When KBi$_2$FeO$_6$ [Cc] is calculated with a learned potential, on a structure that the potential relaxed and DFT didn't, the volume by a learned potential, on a structure that it relaxed and DFT didn't is 13.28 Å³ per atom, the formation energy by a learned potential, on a structure that it relaxed and DFT didn't is -1.314 eV per atom and the energy above rivals by a learned potential, on a structure that it relaxed and DFT didn't is 51 meV per atom.

When K$_3$AgCu$_2$O$_6$ [P$\bar{1}$] is calculated with r2SCAN+rVV10, the calculated least direct gap is 1.24 eV.

We ran DFT (r2SCAN) on CaNiZn [P63/mmc] and found that its calculated band gap is 0.00 eV.

When NiAsS (nickel sulfarsenide) [P2$_1$3] is calculated with DFT (r2SCAN) (remark: the magnetic order is undecided), the largest atomic moment is 0.36 μB, the magnetisation is 0.10 T, the size of the spin polarisation at Fermi level is 27 % and the lead of parallel spins over the best other order is 1 meV per magnetic atom.

We ran DFT (r2SCAN) on HfB2O5 [I41/amd] and found that its magnetic moment is 0.00 μB/atom.

When RbPrTe$_4$ [P4/nbm] is calculated with hybrid DFT (HSE06) (remark: 4f levels left out), the calculated least direct gap is 1.59 eV.

When Cs$_2$RbYbCl$_5$ [P4/mmm] is calculated with r2SCAN+rVV10, the density is 3.58 g/cm³, the energy above competing phases is 36 meV/atom and the cohesive energy is 3.69 eV/atom.

When Li2EuIn2Ge2 [R-3m] is calculated with r2SCAN+rVV10, the volume is 20.9 Å³/atom.

When CsFeSeO$_4$ [C2] is calculated with DFT (PBE), the formation energy is -1.22 eV/atom.

We ran r2SCAN linear response, Monte Carlo on KFePdF$_6$ [P4$_2$/mmc] and found that its Néel temperature by linear response is 569 K.

Experimentally, In2S3 (I41/amd) has a density of 4.63 g/cm³ and a cohesive energy of 3.45 eV per atom (heats of formation). When In2S3 [R-3c] is calculated with DFT (r2SCAN), the density is 4.85 g/cm³, the energy above competing phases is 21 meV/atom and the cohesive energy is 3.48 eV/atom.

We ran DFT (r2SCAN) on RbV$_2$HSe$_2$ [P4/mmm] and found that its magnetic moment is 0.00 μB/atom.

As measured, CsBO2 (cubic) has a density of 3.7 g/cm³ (approximate). We ran hybrid DFT (HSE06) on CsBO$_2$ (caesium metaborate) [Fd$\bar{3}$m] and found that its calculated least direct gap is 7.86 eV, its density is 6.23 g/cm³ and its energy above competing phases is 595 meV/atom.

In experiments on CoO (cubic, Fm-3m), the formation enthalpy is -239.3 kJ/mol (298 K). We ran r2SCAN+U on CoO (cobalt monoxide) [P4$_2$/mnm] and found that its formation energy is -1.20 eV/atom.

When double perovskite Ca$_2$AlTaO$_6$ is calculated with hybrid DFT (HSE06), the calculated least direct gap is 5.99 eV, the density is 5.77 g/cm³ and the energy above competing phases is -16 meV/atom.

When ordered Cs$_{0.5}$Li$_{1.5}$CdSe$_2$ [P3m1] is calculated with hybrid DFT (HSE06), the calculated band gap is 1.97 eV.